Calculations on orthorhombic ordered Sc0.75Al0.25N [No. 65] with GW (G0W0@PBE) yield a theoretical smallest direct gap of 1.000 eV.
Calculations on tetragonal MoGeSi [No. 107] with DFT-PBEsol yield a lattice constant a of 3.246 Å, a lattice constant c of 8.008 Å, a density of 7.742 g/cm³, a mean distance to the nearest neighbour of 2.617 Å, a shortest distance from Ge to its first shell of neighbours of 2.614 Å and a longest distance from Ge to its first shell of neighbours of 2.683 Å.
With DFT-PBE, we obtain for Ti3VSi4 [Pmmm] (-2.4% uniaxial strain along [100]) a density of states within about 0.2 eV of the Fermi level of 0.584 states/eV per atom.
With WC, we obtain for tetragonal ordered ZnS0.5Se0.5 [No. 115] (-1% biaxial strain in the (001) plane) a theoretical smallest direct gap of 1.344 eV.
Calculations on rhombohedral WNbC2 [No. 166] with DFT-PBE yield a volume of 10.9 Å³ per atom.
Calculations on monoclinic Cd3ZnS3Se [No. 6] (+0.75% uniaxial strain along [010]) with DFT (LDA) yield a mean electron effective mass of 0.12 electron masses.
Calculations on monoclinic ordered Sn0.75Ge0.25O2 [No. 12] (-1.5% uniaxial strain along [100]) with DFT-PBE yield a longest distance from Sn to its first shell of neighbours of 2.108 Å and a mean transverse strain of 0.510 %.
With PET-OMat-S (machine-learned potential), we obtain for a freestanding sheet of GST124 (-1% biaxial strain in its plane) an energy relative to the unstrained cell of 1.058 meV/atom and a mean in-plane stress, positive in tension of -0.717 N/m.
With AM05, we obtain for orthorhombic Ti4CoAl7 [No. 44] (-3% biaxial strain in the (001) plane) a density of states within about 0.4 eV of the Fermi level of 0.560 states/eV per atom, an energy relative to the unstrained cell of 22.22 meV/atom and a mean in-plane stress, positive in tension of -8.584 GPa.
With rVV10, we obtain for GeBi3SbS7 [P3m1] a hole mass (harmonic mean over directions) of 0.389 m_e.
With GLLB-SC, we obtain for trigonal ordered WSe0.25Te1.75 [No. 156] (remark: doubtful) a hole mass (harmonic mean over directions) of 0.591 m_e.
Calculations on triclinic AgSnF6 [No. 2] with DFT-r2SCAN (remark: doubtful: it includes the strain energy of another functional's geometry) yield a formation energy of -2.13 eV per atom.